Calculated properties

Y$_5$PtIn$_2$ (space group Pbam, #55) by DFT-r2SCAN → states at the Fermi level per eV per atom of its element (Y 4d) 0.84, states at the Fermi level per eV per atom of its element (Pt 5d) 0.14, states at the Fermi level per eV per atom of its element (In 5s) 0.018, states at the Fermi level per eV per atom of its element (In 5p) 0.50
CuAlGeTe$_4$ (space group I-4, #82) by r²SCAN+rVV10 shifted to the HSE06 gap → calculated onset above band gap 0.60 eV, onset of direct absorption at 10 per μm 1.69 eV, direct absorption at 589 nm 34 per μm, efficiency of an ideal solar cell 0.5 μm thick by direct absorption 14.7 %